## HoSF (P4/nmm), (100) surface, 3.7 Å film
HSE06 hybrid DFT results
valence band maximum below the vacuum level: 7.06 eV

## ordered Ba<sub>0.5</sub>Sr<sub>0.5</sub>Te (P4/mmm), (110) face, film thickness 10.2 Å
HSE06 hybrid DFT results
valence band maximum below the vacuum level: 4.78 eV

## Rb<sub>2</sub>HOBr (P2<sub>1</sub>/m), (010) face, film thickness 8.8 Å
r2SCAN+rVV10 results
valence band maximum below the vacuum level: 4.96 eV

## InSbSe, two-dimensional crystal
HSE06 hybrid DFT results
remark: doubtful
valence band maximum below the vacuum level: 5.63 eV

## ordered In<sub>0.25</sub>Al<sub>0.75</sub>As (P3m1), (11-20) face, film thickness 6.1 Å
DFT (PBEsol) results
valence band maximum below the vacuum level: 5.39 eV

## BaBePH (P3m1), (11-20) face, film thickness 9.9 Å
r2SCAN+D4 results
valence band maximum below the vacuum level: 3.68 eV

## Ga<sub>3</sub>NPSb (P3m1), (11-20) face, film thickness 3.7 Å
HSE06 hybrid DFT results
valence band maximum below the vacuum level: 5.77 eV

## ordered Cd<sub>0.75</sub>Zn<sub>0.25</sub>Te (Pmc2<sub>1</sub>), (110) face, film thickness 8.6 Å
r2SCAN+rVV10 results
valence band maximum below the vacuum level: 5.55 eV

## MgCd4Se5 (I-4), (100) surface, 14.4 Å film
BEEF-vdW results
valence band maximum below the vacuum level: 5.78 eV

## ordered AlP<sub>0.4</sub>As<sub>0.6</sub> (C2), (100) face, film thickness 8.8 Å
HSE06 hybrid DFT results
valence band maximum below the vacuum level: 5.29 eV

## V<sub>2</sub>CdBr<sub>6</sub>, neutral vanadium-on-Br antisite defect (next to 3 V) in a sheet, periodic cell with 27 atoms
r2SCAN meta-GGA results
remark: not the ground state; doubtful
valence band maximum below the vacuum level: 5.04 eV

## K<sub>2</sub>PtAs<sub>2</sub> (Cmcm), (100) face, film thickness 6.3 Å
r2SCAN meta-GGA results
valence band maximum below the vacuum level: 1.44 eV

## scheelite SrWO<sub>4</sub> (I4<sub>1</sub>/a), (101) face, film thickness 4.9 Å
HSE06 hybrid DFT results
valence band maximum below the vacuum level: 7.95 eV

## GaBAs<sub>2</sub> (P3m1), (11-20) face, film thickness 7.3 Å
DFT (PBEsol) results
valence band maximum below the vacuum level: 4.95 eV

## FrRb4H5 (Immm), (100) surface, 6.4 Å film
r2SCAN meta-GGA results
valence band maximum below the vacuum level: 3.10 eV

## K<sub>2</sub>PuCl<sub>6</sub> (C2/m), (110) face, film thickness 17.6 Å
r2SCAN meta-GGA results
valence band maximum below the vacuum level: 6.06 eV